Computed values

* Au5/Al(111), unreacted with the surface: DFT (PBEsol) (remark: the same calculation in r2SCAN+rVV10 missed its lab check; a larger cell may hold a lower, longer shape) energy of the heaped or upright form less the flat-lying form 0.67 eV
* a-SiO2 with a free-OH surface coverage of 1.4 groups/nm², etch step (*O)3Si(OH) + HF(g) + HF(g) → (*O)2SiF(OH) + *OH + HF(g) (HF breaking the Si-O back bond, with a second HF as the proton's relay), at the Si that starts bonded to O at 1.62, O at 1.63, O at 1.65 and O at 1.66 Å, whose 1.66 Å bond breaks, 1.45 nm² cell: HSE06-D3(BJ)//r²SCAN+rVV10 with a ωB97M-V cluster correction (remark: r2SCAN+rVV10 missed its lab check on barriers; a higher saddle may lie on the way; a lower adsorbed state, with the proton already passed, may exist; one patch of a glass that a learned potential made; one site of one small amorphous model; the surface is metastable, as it has a lower form) activation barrier (from the adsorbed state) 1.02 eV